Calculated properties

ordered Hf$_{0.5}$Zr$_{0.5}$O$_2$ [Pc], defect pair of F on the O site and Ta on the Hf site, polar orthorhombic phase, Hf and Zr in alternate (001) planes, charge -1, spin 1/2, on the O site with 2 Hf and 2 Zr at a mean 2.19 Å, about C1 symmetry, nucleus: Hf with 7 O at 2.09 to 2.29 Å, 3.32 Å from the atom with the most spin by DD-PBE0 on HSE06 geometries (remark: hardly checked against measurements for such a metal; this charge is never the stable one; the isotropic part lacks core polarization) => isotropic ¹⁷⁷Hf hyperfine coupling a -8.05 MHz, axial ¹⁷⁷Hf hyperfine coupling b (A∥ = a + 2b) 1.73 MHz
I-transfer step SiIN(C(CH$_3$)(NCH(CH$_3$)$_2$))(CH(CH$_3$)$_2$)* → SiN(C(CH$_3$)(NCH(CH$_3$)$_2$))(CH(CH$_3$)$_2$)* + I* on the Ni/Si-terminated NiSi(010) surface (axes b < a < c) by rev-vdW-DF2 (remark: not checked against measurements; the surface itself rearranges) => reaction energy (each species adsorbed separately) -0.66 eV
Si$_{0.5}$Ge$_{0.5}$(100) (2×1), H-capped on every dimer atom, with 1.6 nm⁻² of extra O added, recoil ejection of SiO2 from the surface, kick along the outward normal to the group SiO2 as a whole with ligands that it shared with its neighbours, which has 1 Si-Si, 1 Si-Ge and 2 O-Si bonds to the surface and whose Si lies 2.70 Å below the highest atom, 1.22 nm² cell at 0 K by DFT (r2SCAN) => length of its Si-Si bond to the surface (before the kick) 2.38 Å, length of its Si-Ge bond to the surface (before the kick) 2.34 Å, mean length of its O-Si bonds to the surface (before the kick) 1.64 Å, mean Si-O bond length within the group (before the kick) 1.62 Å, total Bader charge of the group (before the kick) -1.44 e
SrO-ended tetragonal SrTiO$_3$(001) after HCl adsorption at 14.9 per nm² on the bare surface, 1.21 nm² cell by r2SCAN+rVV10 (remark: a lower structure may exist; a rebuilt layer, which a real surface needn't reach; from a provisional projection) => mean Cl-Sr ICOHP (added Cl bonded to 3 Sr, with at least one of those over 0.6 Å above it) -0.76 eV, mean Cl-Sr bond order ICOBI (added Cl bonded to 3 Sr, with at least one of those over 0.6 Å above it) 0.10
amorphous HfO2 with 6.7 OH per nm², surface O atom (bonded to H and Hf, and to Al of the adsorbate; accepting an H bond from O; 2.0 Å below the adsorbate-free surface's top heavy atom) beside the adsorbed product of the step O-H* + AlMe2(OiPr) → O-AlMe(OiPr)* + CH4, coverage 0.84 per nm² by PBEsol ΔSCF on r2SCAN+rVV10 geometries (remark: its lab check passed, but had no case like this; one small patch, and a learned potential made the glass; the product may have lower forms) => core-level O 1s binding energy (from the vacuum level of the adsorbate-free surface, calibrated to one measured line) 536.64 eV, core-level O 1s binding-energy shift (relative to the substrate's own line) 2.12 eV
SiH$_3$(NiPr$_2$) bound to hydroxylated bixbyite-phase In$_2$O$_3$(111), areal density of bridging OH 3.4/nm², coverage 0.56 per nm², reacted: split into SiH2 (on O) and C6H15N (unbound), 1 Si-H and 1 Si-N bonds opened and 1 N-H bond formed by rev-vdW-DF2//r2SCAN+rVV10 (remark: not checked against measurements; electrons probably enter the slab's conduction band, so it's sensitive to the cell and method; other products may be lower) => reactive adsorption energy from the gas (negative if exothermic) -2.34 eV
Pd_Zr substitutional defect in amorphous Ru$_{50}$Zr$_{50}$, mean over sites by PBEsol on r2SCAN geometries (remark: not checked against measurements; a learned potential made the glass; only 1 site gave a value) => substitution energy (against bulk Pd and bulk Zr) 0.98 eV
adsorbate-free Al(111), C atom (in C2H6Al; bonded to 3 H and Al; one of 2 alike) of the adsorbed product of the step AlHMe2 → AlMe2* + H*, coverage 0.91 per nm² by PBEsol ΔSCF on r2SCAN+rVV10 geometries (remark: not checked against measurements; the product may have lower forms) => core-level C 1s binding-energy shift (relative to C bonded to 3 H and Al in gaseous AlHMe2, after adding the adsorbate-free surface's work function) -2.22 eV
near-interface Si dangling bond with three Si back-bonds at HfO$_2$/Si(001), 0.7 Å into the Si from interface 2, the lower (001) face of Si against HfO2, total charge 0, reaction: Si-H + H2O → Si-OH + H2 by hybrid DFT (HSE06) (remark: one path at one site in one model; an end point may not be fully relaxed; more than one step, with one saddle converged; not checked against measurements) => energy of the transition state relative to the neutral passivated site alone and H2O in the gas 0.28 eV
third intermediate in the aqueous cleavage of the Si-Ge bond of SiH3-GeH3 (a cluster model of SiGe) by F⁻ with NH4⁺, 3 further explicit waters, etchant at 1 mol/L, its parts already together, associative path; at this point: with the bond broken and a new group on the center by ωB97M-V/SMD//B3LYP-D4 => intrinsic atomic orbital charge on the central Si 1.05 e, intrinsic atomic orbital charge on the leaving Ge -0.41 e
Ti-substituted GaN (P63mc, Ga-site dopant fraction 6.25%, dopant concentration 2.7×10²¹ cm⁻³), periodic array of neutral dopants, at the undoped r2SCAN lattice, site symmetry m by DFT (r2SCAN) (remark: not checked against measurements; another form is close in energy, and other methods may prefer it) => mean linear lattice strain if the cell were freed 0.352 %, lattice strain along c if the cell were freed 0.212 %, lattice strain perpendicular to c if the cell were freed 0.422 %, linear lattice strain per dopant density 1.28 Å³, calculated change in the band gap from the dopants' lattice strain alone -0.064 eV
(0001) surface of β-Si$_3$N$_4$ with NH$_2$ and NH coverages of 6.0 and 6.0 nm⁻², surface N atom (bonded to H and Si, and to Ta of the adsorbate; accepting an H bond from N, donating an H bond to N; 0.1 Å above the adsorbate-free surface's top heavy atom) beside the adsorbed product of the step N-H* + Ta(NtBu)(NEt2)3 → N-Ta(NtBu)(NEt2)2* + HNEt2, coverage 0.67 per nm² by r2SCAN+rVV10 (remark: the product may have lower forms) => bond length N-H 1.03 Å, bond length N-Si 1.73 Å, bond length N-Ta (to the adsorbate) 2.02 Å, hydrogen-bond length from H to its acceptor (accepted from N) 2.40 Å, hydrogen-bond length from H to its acceptor (donated to N) 2.06 Å
amorphous 5:1:3 indium-gallium-zinc oxide, Ga atom (neighbours O at 1.82, 1.85, 1.85 and 2.00 Å; nearest metal Zn at 2.83 Å; 1.77 Å from the defect) at an O vacancy (charge +2; the missing O was bonded to 1 In, 1 Ga and 1 Zn; nearest metals Ga at 1.8 Å, Zn at 2.1 Å, In at 2.4 Å, Zn at 3.3 Å and In at 3.4 Å) by DFT (r2SCAN) (remark: such values missed their lab check; a learned potential made the glass) => quadrupole coupling C_Q of ⁷¹Ga 38.3 MHz, field-gradient asymmetry η 0.28
amorphous In-Zn-O with In:Zn = 2:1, O atom (neighbours In at 2.00 Å (which has 4 O), In at 2.08 Å (5 O), In at 2.11 Å (5 O)), defect-free, quenched sample 7 by HSE06 ΔSCF on r2SCAN geometries (remark: not checked against measurements; a learned potential made the glass) => core-level O 1s binding-energy shift (relative to its element's mean in the defect-free film) 0.06 eV
BP [F$\bar{4}$3m], in tension along [110], other stresses relaxed by DFT (r2SCAN) (remark: past the first instability in r2SCAN) => stiffness of the softest long-wavelength acoustic wave (at 22.5% tensile strain) 14.4 GPa
amorphous 3:2:1 indium-gallium-zinc oxide, O atom (bonded to 1 In and 2 Ga; 3.54 Å from the defect) at an O vacancy with one H 2.4 Å away (charge -1; as H on metal; the missing O was bonded to 1 In, 1 Ga and 2 Zn; the metals nearest to the vacant site are In at 1.7 Å, In at 1.9 Å, Ga at 2.5 Å, In at 2.5 Å and In at 3.4 Å) by LAK on r2SCAN geometries (remark: such values missed their lab check; a learned potential made the glass; it may ionize in a larger cell; metals trap two of the electrons, and in HSE06 such forms are almost never as stable as charge +1) => quadrupole coupling C_Q of ¹⁷O 5.25 MHz